RhSnS [P2_1/c, No. 14]
functional: r2SCAN + SOC
remark: The undoped crystal's own electrons and holes change the coefficient by 10 μV/K or more up to 10¹⁸ per cm³ at 300 K, up to 10¹⁹ at 600 K and up to 10²⁰ at 900 K, and the second set's often at heavier doping and lower temperature too. Those values hang on the gap, and on giving electrons and holes the same relaxation time. r2SCAN usually makes a gap too narrow. HSE06 gives these bands a gap of 0.53 eV
intrinsic electron or hole concentration at 300 K: 4.6e+17 cm⁻³
intrinsic electron or hole concentration at 600 K: 1.6e+19 cm⁻³
intrinsic electron or hole concentration at 900 K: 7.3e+19 cm⁻³

MgAl2Si2 [P-3m1, No. 164]
functional: HSE06 + SOC
intrinsic electron or hole concentration at 300 K: 2.8e+20 cm⁻³
intrinsic electron or hole concentration at 600 K: 3.2e+20 cm⁻³
intrinsic electron or hole concentration at 900 K: 3.8e+20 cm⁻³